With DFT-HSE06, we obtain for a barium dopant on a hafnium site adjacent to a barium dopant on a hafnium site in monoclinic hafnium dioxide (charge -1, spin 1/2, about C1 symmetry, nucleus: O with 1 O at 2.01 Å, 2 Hf at 2.01 to 2.32 Å and 2 Ba at 2.45 to 2.57 Å, part of the defect and with the most spin) (remark: this charge is never the stable one) a l = 1 component of the spin population in the atom's PAW sphere of 0.461 electrons.
With DFT-HSE06, we obtain for a gold dopant on an aluminum site in α-aluminium oxide (space group R$\bar{3}$c) (charge +1, spin 1/2, about C1 symmetry, nucleus: O with 3 Al at 1.82 to 1.95 Å and 1 Au at 2.10 Å, 2.1 Å from the atom with the most spin) a l = 1 component of the spin population in the atom's PAW sphere of 0.186 electrons.
Calculations on a palladium dopant on a zirconium site in monoclinic zirconium oxide (charge -3, spin 1/2, about C1 symmetry, nucleus: O with 2 Zr at 1.95 to 2.06 Å and 1 Pd at 2.09 Å, 2.09 Å from the atom with the most spin) with DFT-HSE06 yield a l = 1 component of the spin population in the atom's PAW sphere of 0.027 electrons.